Calculated properties

CaCuO2 (P4/mmm), Cl substituting for O, 1 in 16 by HSE06 (remark: doubtful: it includes the strain energy of another functional's geometry) -> substitutional energy 1.7 eV